{"compound": "clean (0001) surface of ruthenium", "system": "reaction MoCl5 → MoCl4* + Cl* at a full inhibitor layer of acetylacetone (enol) (bound by Hacac → C5H7O2* + ½ H2; 2.5 per nm²), 1.57 nm² periodic slab model", "method": "rev-vdW-DF2//r²SCAN+rVV10", "remark": "not checked against measurements; from a constrained structure, not a true saddle; its electronic state is in doubt; the inhibitors move aside, over an unknown barrier; the top may be a constrained point on the way into the layer", "transition-state energy (relative to the separated reactants) [eV]": -0.82, "shift of the transition-state energy by the inhibitor (inhibited less uninhibited surface, each at its best site) [eV]": 4.26}
{"compound": "amorphous HfO2 surface with an OH density of 6.7 nm⁻²", "system": "reaction BCl3 → BCl2* + Cl*, 1.19 nm² periodic slab model", "method": "rev-vdW-DF2//r²SCAN+rVV10", "remark": "r2SCAN+rVV10 missed its lab check on barriers; one patch of a glass that a learned potential made; other bonds change too", "transition-state energy (relative to the separated reactants) [eV]": -1.85}
{"compound": "bare TiN(100)", "system": "reaction [C6H6N]* + Ru(EtCp)2 → EtCp* + [C6H6N]Ru(EtCp) (Ru(EtCp)2 = bis(ethylcyclopentadienyl)ruthenium) at a full inhibitor layer of aniline (bound by aniline → C6H6N* + ½ H2; 4.5 per nm²), 1.78 nm² cell", "method": "optB88-vdW//r²SCAN+rVV10", "remark": "not checked against measurements; from a constrained structure, not a true saddle", "transition-state energy (relative to the separated reactants) [eV]": 6.26, "activation barrier (from the adsorbed state) [eV]": 6.97}
{"compound": "amorphous SiCN:H with a hydrogen content of 39 at.% (simulation cell Si36N22C28H54)", "system": "reaction Si-H + H2O → Si-OH + H2 of one molecule with one Si-H bond, min. found across such bonds", "method": "r²SCAN on r²SCAN+rVV10 geometries", "remark": "barely checked against measurements; the glass is a bond-switching model; probably about 0.2 eV too low, to judge by coupled cluster on molecules", "transition-state energy (relative to the free gas and the empty glass) [eV]": 1.30}
{"compound": "NH2/NH-terminated amorphous Si3N4 (4.3 NH2/nm², 4.3 NH/nm²)", "system": "reaction RuCpEt(CO)2 → RuC9H10O2* (in which the surface's Si-N bond parts; RuCpEt(CO)2 = dicarbonyl(cyclopentadienyl)(ethyl)ruthenium) at a full inhibitor layer of acetylacetone (enol) (bound by Hacac + NH2* → C5H7O2* + NH3; 3.4 per nm²), less one molecule per cell,, 1.16 nm² periodic slab model", "method": "HSE06-D3(BJ)//r²SCAN+rVV10", "remark": "not checked against measurements; its edge-sharing tetrahedra may be unusually reactive; one patch of a glass that a learned potential made; the slab has a lower form", "transition-state energy (relative to the separated reactants) [eV]": 1.45, "activation barrier (from the adsorbed state) [eV]": 2.24, "shift of the transition-state energy by the inhibitor (inhibited less uninhibited surface, each at its best site) [eV]": 1.18, "reaction energy (from the separated reactants to the adsorbed products) [eV]": 0.85}
{"compound": "amorphous Al2O3 surface with an OH density of 7.2 nm⁻²", "system": "reaction [C4H4N]* + MoO2Cl2 → Cl* + [C4H4N]MoO2Cl at a full inhibitor layer of pyrrole (bound by pyrrole + OH* → C4H4N* + H2O; 2.7 per nm²), less one molecule per cell,, 1.11 nm² periodic slab model", "method": "r²SCAN+rVV10", "remark": "not checked against measurements; from a constrained structure, not a true saddle; one patch of a glass that a learned potential made; the slab has a lower form", "transition-state energy (relative to the separated reactants) [eV]": -0.02, "activation barrier (from the adsorbed state) [eV]": 1.22}
{"compound": "amorphous SiO2 surface with an OH density of 4.1 nm⁻²", "system": "reaction O-H* + Ru(tmm)(CO)3 → O-Ru(CO)3(tmm·H)* (Ru(tmm)(CO)3 = tricarbonyl(trimethylenemethane)ruthenium) at a full inhibitor layer of 1,2,4-triazole (bound by triazole + OH* → C2H2N3* + H2O; 3.4 per nm²), 1.45 nm² periodic slab model", "method": "HSE06-D3(BJ)//r²SCAN+rVV10", "remark": "not checked against measurements; an unconfirmed saddle; one patch of a glass that a learned potential made; the slab has a lower form", "transition-state energy (relative to the separated reactants) [eV]": 1.73, "activation barrier (from the adsorbed state) [eV]": 2.34, "shift of the transition-state energy by the inhibitor (inhibited less uninhibited surface, each at its best site) [eV]": 1.61}
{"compound": "clean (110) surface of tungsten", "system": "reaction Ru(tmm)(CO)3 → Ru(tmm)(CO)2* + CO* (Ru(tmm)(CO)3 = tricarbonyl(trimethylenemethane)ruthenium), 1.13 nm² periodic slab model", "method": "rev-vdW-DF2//r²SCAN+rVV10", "remark": "r2SCAN+rVV10 missed its lab check on barriers", "transition-state energy (relative to the separated reactants) [eV]": -4.92}